Simulation summary

compound, functional, "Mo-I distance (new bond, first product) [Å]", Mayer bond order of the new Mo-I bond in the first product, Mo Hirshfeld charge (first product) [e], internuclear distance R(H–H) of the bond created in the second product [Å], Mayer bond order of the newly formed hydrogen–hydrogen bond in the second product
gas-phase protolysis MoHCp(CO)3 + HI → MoCpI(CO)3 + H2, ωB97X-D3(BJ), 2.79, 0.98, 0.32, 0.76, 1.00